DFT results

- α-Al2O3 (space group R-3c, No. 167), In dopant on an Al site, total spin moment of 1 μB in the -1 charge state and 0 μB in the -2 charge state: HISS (remark: one charge is never the lowest (negative U); such values missed their lab check) emission FWHM at 0 K for hole capture in charge state -2 0.70 eV